Simulation summary

Crystal & Symmetry & Method & Compression modulus [GPa] \\
\hline
Ag2NaSbO4 & P4122 & DFT (r2SCAN) & 81 \\
Ta2SrAs2O9 & R-3m & DFT (r2SCAN) & 42 \\